## Hf3O8Sn [Amm2, orthorhombic]
DFT-PBEsol results
volume per atom: 11 Å³/atom